compound  system  functional  remark  quadrupole coupling C_Q of ⁶⁷Zn [MHz]  field-gradient asymmetry η
amorphous-phase InGaZnO4  Zn atom (bonded to 5 O; 2.40 Å from the defect) at an O vacancy holding two H (charge +2; as one H on metal and a hydroxyl; the missing O was bonded to 1 In and 2 Ga; nearest metals Ga at 1.9 Å, Ga at 2.1 Å, In at 2.3 Å, Zn at 2.9 Å and Zn at 3.1 Å)  r2SCAN  such values missed their lab check; a learned potential made the glass; includes a lasting rearrangement of the glass  -17.1  0.25